Simulation summary

aqueous [Ag(SO4)(H2O)3]⁻ ion, tetrahedral, singlet, ligand bound by 1 sulfuryl O; ligand, in any protonation state: sulfate by B3LYP-D4/C-PCM with 12 explicit outer waters => mean bond length from Ag to the ligand's sulfuryl O 2.463 Å, mean Ag–O(H2O) bond length 2.423 Å, H-bond count with outer waters (solute as donor) 4, hydrogen-bond number N_HB (donor: outer waters, acceptor: solute) 6